DFT results

[GGA-PBE] Zr2CSe [R-3m], Pb_Zr, 1 in 14: ΔE_sub = 4.71 eV
[rev-vdW-DF2] Sn2PtSSe5 [P3m1], As_S, 1 in 4: ΔE_sub = 0.38 eV
[PW91] C14 CaMg2, La_Ca, 1 in 12 (remark: doubtful: it includes the strain energy of another functional's geometry): ΔE_sub = 0.03 eV
[DFT-LDA] wurtzite GaAs [P63mc], Pb substituting for Ga, 1 in 24 (remark: doubtful): ΔE_sub = 1.71 eV
[PET-OMat-S (machine-learned potential)] half-Heusler MgCuBi, Te_Bi, 1 in 8: ΔE_sub = -0.42 eV
[GGA-PBEsol] tetragonal rutile vanadium dioxide, Cr_V, 1 in 8: ΔE_sub = 1.27 eV
[GGA-PBE] C16 Zr2Ni [I4/mcm], Ta_Zr, 1 in 16: ΔE_sub = 0.35 eV
[DFT-LDA] AgTlSe [Pnma], As_Se, 1 in 8 (remark: doubtful: it includes the strain energy of another functional's geometry): ΔE_sub = 1.33 eV
[GGA-PBE] Ga3Al2As5 [Cm], Te_As (site 4 of 5), 1 in 15: ΔE_sub = 0.92 eV
[GGA-PBE] InGaZnO4 [R3m], N substituting for O (next to 3 In and 1 Zn), 1 in 16: ΔE_sub = 4.89 eV
[GGA-PBE] cadmium(II) iodide, Ga_Cd in a sheet, 1 in 12: ΔE_sub = 0.94 eV
[GGA-PBE] HgZnS2 [P3m1], In_Zn, 1 in 9: ΔE_sub = 0.89 eV
[PET-MAD-S 1.6 (machine-learned potential)] Ca4In4SbAs3 [R3m], Si substituting for Sb, 1 in 4: ΔE_sub = 1.35 eV
[optB88-vdW] cobalt antimony sulfide [P213], Cl_S, 1 in 16 (remark: doubtful: it includes the strain energy of another functional's geometry): ΔE_sub = 0.78 eV
[SevenNet-l3i5+D3(BJ) (machine-learned potential)] orthorhombic BTO, P_O (next to 2 Ti), 1 in 18: ΔE_sub = 6.35 eV
[rVV10] fcc copper, Au_Cu, 1 in 27 (remark: doubtful: it includes the strain energy of another functional's geometry): ΔE_sub = 0.11 eV
[GGA-PBEsol] Li2FeCoO4 [R-3m], Cd_Li, 1 in 8: ΔE_sub = 4.27 eV
[SevenNet-l3i5 (machine-learned potential)] calcite-type gallium borate, boron-site zinc, on 1 of 8 sublattice sites: ΔE_sub = 5.63 eV
[GGA-PBE] ScAlN2 [Cm], Si_Al (site 1 of 2), 1 in 9: ΔE_sub = 1.02 eV
[MACE-MPA-0 (machine-learned potential)] B1 yttrium antimonide, As_Sb, 1 in 16: ΔE_sub = -0.58 eV
[PET-OMAD-S (machine-learned potential)] TaNbCN [Pmm2], W_Nb, 1 in 8: ΔE_sub = 0.64 eV
[GGA-PBE] Mg7Ti [P-6m2], Li_Mg (site 1 of 3), 1 in 21: ΔE_sub = 0.09 eV
[MACE-MPA-0 (machine-learned potential)] AgAl3 [Cmmm], Pb_Al (next to 4 Ag and 8 Al), 1 in 24: ΔE_sub = 1.11 eV
[GGA-PBEsol] Cd2SSe [P3m1], Sb_Se (site 1 of 3), 1 in 9: ΔE_sub = 2.21 eV
[GGA-PBEsol] YScInN3 [P3m1], Ga_In, 1 in 4: ΔE_sub = -0.15 eV
[GGA-PBEsol] Ga2NP [P-4m2], S substituting for N, 1 in 8 (remark: doubtful: it includes the strain energy of another functional's geometry): ΔE_sub = -0.95 eV
[GGA-PBE] cesium cadmium fluoride [R-3m], Sr_Cs, under +3% of biaxial strain in the (111) plane (on the ordered crystal's own axes), 1 in 8 (remark: doubtful): ΔE_sub = -0.86 eV
[PET-OMat-S (machine-learned potential)] Pt2Al3 [P-3m1], Ni substituting for Pt, 1 in 12: ΔE_sub = 1.13 eV
[PET-OMat-S (machine-learned potential)] Heusler VMn2Al, Ge_Al, 1 in 8: ΔE_sub = 0.09 eV
[GGA-PBEsol] MgPd5P [P4/mmm], Cu_Mg, 1 in 4: ΔE_sub = 2.03 eV
[r²SCAN] SiGe [P3m1], S_Ge (site 1 of 3), 1 in 12 (remark: doubtful: it includes the strain energy of another functional's geometry): ΔE_sub = 1.32 eV
[r²SCAN] In2GaSbAs2 [P3m1], Si_Ga (next to 3 As and 1 Sb), 1 in 6: ΔE_sub = 1.57 eV